the reaction TiCpCl3* + H* → TiCl3* + CpH* on Al-terminated Al3Ti(110) precovered with 17.1 H per nm², 1.4 nm² cell by harmonic transition-state theory on RPBE//rev-vdW-DF2 (remark: the layer rearranges into a higher form than its reference, and a lower one may exist; the barrier may be too high, as the path starts above the reactants' lowest state; the search may have missed a lower arrangement of the layer; a lower path, on which other bonds change too, may exist; the path may rise further; only an estimate, as no saddle converged; may be too fast, as any rise to the separated fragments isn't counted) => base-10 logarithm of the per-site forward rate constant in s⁻¹ at 200 °C and unit coverages -22.2, base-10 logarithm of the per-site forward rate constant in s⁻¹ at 300 °C and unit coverages -15.9, base-10 logarithm of the per-site forward rate constant in s⁻¹ at 400 °C and unit coverages -11.4
monoclinic zirconia (P2_1/c, #14), nitrogen at an interstitial site, total magnetization (μB): 1 for q = +4, 0 for q = +3, metastable minimum for q = +4 by DD-r2SCAN (remark: one charge is never the lowest (negative U); such values missed their lab check) => vertical emission energy for recombination of a conduction band electron with the defect in charge state +4 4.25 eV
dissociation of adsorbed Al(CH3CH(CH2)CH3)3 into Al(CH3CH(CH2)CH3)2* plus CH3CH(CH2)CH3* on mixed Al/Sc-terminated Al3Sc(111) preloaded with 3.4 N(CH3)2 per square nanometre, surface cell area 2.03 nm² by harmonic transition-state theory on RPBE//rev-vdW-DF2 (remark: the layer rearranges into a higher form than its reference, and a lower one may exist; the barrier may be far too high, as the top wasn't joined to the reactant; getting through the layer probably has a higher barrier; no saddle, as the path falls straight to the products; may be too fast, as any rise to the separated fragments isn't counted) => log10(reaction probability per collision from the gas) at 300 °C, site blocking by the layer ignored -39.0
Ge-H scission by H2O (aq., Ge(GeH3)(SiH3)2-H cluster for SiGe), direct mechanism in pure water, no adduct, 3 extra explicit H2O by r2SCAN-D4/SMD//B3LYP-D4 (remark: this method missed its lab check; ωB97M-V's barriers for Ge and SiGe are far above those from measured etch rates) => maximum Gibbs energy rise from the reactants or any minimum to a later transition state at 25 °C 177.2 kJ/mol, common logarithm of the transition-state theory (TST) rate per bond per second in pure water at 25 °C -18.3
molybdenum disilicide (I4/mmm, #139), cobalt diffusion by exchange with a vacancy, substitutional on the Mo site, paired with V_Mo by RPBE on r2SCAN geometries (remark: the same calculation in r2SCAN missed its lab check; may not be converged with the cell's size; an upper bound; a lower path may be missing) => Ea for diffusion at constant cv 5.54 eV
pristine Mo(110), band of the C-H stretch of CH3 bonded to C (the lower in wavenumber of 2 such; 2 modes per cell) at the reacting site after the step SiH3(NiPr2) → SiH3* + NiPr2*, cell area 1.1 nm² by rev-vdW-DF2 (remark: not checked against measurements; the product may have lower forms) => absolute IR intensity A per cell (E-field perpendicular to the surface) 4.4 km/mol
Ru2Al3 (I4/mmm, #139), diffusion of interstitial bromine, along the fastest axis, which lies in the (001) plane, Br2 pressure of 1 bar, dilute-solution approximation, ignoring compound phases by RPBE + harmonic transition-state theory on rescaled r2SCAN geometries and vibrations (remark: not checked against measurements; the small cell strains the interstitial, raising its energy; the small cell strains the saddle, raising its energy; reaching this path from the most stable site may cost more) => common logarithm of the permeability coefficient in atoms per metre per second at 100 °C -92.9, common logarithm of the permeability coefficient in atoms per metre per second at 400 °C -43.8, common logarithm of the permeability coefficient in atoms per metre per second at 800 °C -21.0
a 4-atom Ta cluster on monolayer MoTe2, lowest form found, unreacted with the surface by r2SCAN+rVV10 (remark: this method missed its lab check; rests on an intact structure that is metastable against reacting with the surface; the program warned about an electronic state) => energy released per atom when isolated adatoms aggregate into the cluster (positive if exothermic) 2.48 eV, ΔE for detaching one adatom to infinite separation on the surface 3.83 eV
amorphous HfO2 with a surface fluorine density of 6.7 nm⁻², C atom (bonded to 3 H and Al, and to Hf of the surface) of intact adsorbed AlMe3, surface concentration Γ = 0.84 nm⁻² by r2SCAN+rVV10 (remark: one small patch, and a learned potential made the glass; the surface is metastable, as it has a lower form) => bond length d(C-H) 1.10 Å, bond length d(C-Al) 2.05 Å, adsorbate–substrate bond distance d(C–Hf) 2.61 Å, height relative to the topmost heavy atom of the surface before adsorption -1.2 Å
titanium disilicide (Fddd, #70), random distribution of Ar on the Si sublattice, 6.2 defects per 100 lattice sites, i.e. 9% of the Si sublattice by DFT-PBEsol (remark: many defects may have changed form on relaxing) => mass per unit volume 4.04 g/cc, (V − V_perfect)/V_perfect at equal number of lattice sites (uncertainty ≥ 0.5 pp) 5.5 %
B transport along the Σ9 (221) symmetric [1-10]-tilt grain boundary in face-centered cubic Ir by DFT-r2SCAN (remark: this method missed its lab check) => energy change on segregation from the lowest-energy site in bulk Ir (negative if energetically favourable) -1.74 eV
SiH2Cl2 on Ni/Si-terminated NiSi(111) with 1.7 preadsorbed CH2CHCH2 per nm², surface cell area 1.16 nm² by rev-vdW-DF2 => sum of net atomic Bader charges over the adsorbate -0.04 e, adsorption-induced work function change -0.16 eV, highest-frequency harmonic mode of the adsorbate 2210 1/cm